Simulation summary

Formula	Functional	Crystallographic density Dx [g/cm^3]	Mean distance to the closest neighbouring atom [Å]	Lattice constant a [Å]	Mean Tl-site bond distance (CN = 12) [Å]
cubic perovskite TlCaF3	r2SCAN meta-GGA	5.674	2.410	4.452	3.148